DFT results

| crystal | space group | system | functional | result |
|---|---|---|---|---|
| LiAgClBr | P3m1, no. 156 | +1% biaxial strain in the (10-10) plane | PET-OMAD-S (machine-learned potential) | strain energy 0.325 meV per atom; ⟨σ_∥⟩ (tension positive) 0.230 GPa |
| Sr2SeSO6 | Pm, no. 6 | - | SevenNet-l3i5 (machine-learned potential) | wavenumber of the lowest-lying optical phonon at the Brillouin zone centre (negative if imaginary) 45.79 cm⁻¹ |
| ZrPbSe3 | P4mm, no. 99 | - | PBE | ΔE_f -0.9 eV/atom |
| CoPtSi4 | R-3m | - | PET-OMat-S (machine-learned potential) | cell volume per atom 15 Å^3/atom |